Simulation summary

Calculations on interstitial Si in 3C-SiC (F-43m) (in its lowest form at each charge) with r²SCAN (remark: the spin is unsure; not checked against measurements) yield a lowest principal value of the force dipole tensor at defect charge q = +2, Fermi level at the top of the valence band (positive when it dilates the crystal) of 11.7 eV, a P2 (principal elastic dipole components ordered P1 ≤ P2 ≤ P3, positive = expansive), q = +2, EF = E_VBM of 11.7 eV and a largest principal value of the elastic dipole tensor in charge state +2 with the Fermi level at the VBM (positive for lattice expansion) of 13.8 eV.
With r²SCAN, we obtain for a Mo dopant on a Hf site (Mo_{Hf}) in m-HfO₂ (ground-state configuration in each charge state) (remark: the supercell may bias an open shell's anisotropy; not checked against measurements) a lowest principal value of the force dipole tensor at defect charge q = +1, Fermi level at the top of the valence band (positive when it dilates the crystal) of -9.5 eV, a P2 (principal elastic dipole components ordered P1 ≤ P2 ≤ P3, positive = expansive), q = +1, EF = E_VBM of -4.8 eV and a largest principal value of the elastic dipole tensor in charge state +1 with the Fermi level at the VBM (positive for lattice expansion) of -3.0 eV.